First-principles data

compound & system & theory & remark & core-level Mg 2p3/2 binding-energy shift (relative to the substrate's own line) [eV] \\
\hline
pristine MgO(100) & surface Mg atom (bonded to 5 O, and to O of the adsorbate; 0.1 Å above the adsorbate-free surface's top heavy atom; one of 2 alike) beside reacted HCOOH (split into CHO2 (on Mg) and H (on O)), surface concentration Γ = 0.71 nm⁻² & HSE06 ΔSCF on r²SCAN+rVV10 geometries & other products may be lower & 0.75 \\